Simulation summary

We ran HSE06 hybrid DFT on a Ba$_\text{Hf}$-S$_\text{O}$ pair in monoclinic HfO$_2$ (space group P2$_1$/c, No. 14) (charge -1, spin 1/2, on the O site with 3 Hf at a mean 2.08 Å, about C1 symmetry, nucleus: Hf with 6 O at 2.00 to 2.22 Å and 1 S at 2.51 Å, 2.51 Å from the atom with the most spin) (remark: this charge is never the stable one; the isotropic part lacks core polarization) and found that its ¹⁷⁷Hf isotropic hyperfine parameter a$_{iso}$ is -9.06 MHz and its dipolar ¹⁷⁷Hf hyperfine coupling constant T (A∥ = a$_{iso}$ + 2T) is 0.81 MHz.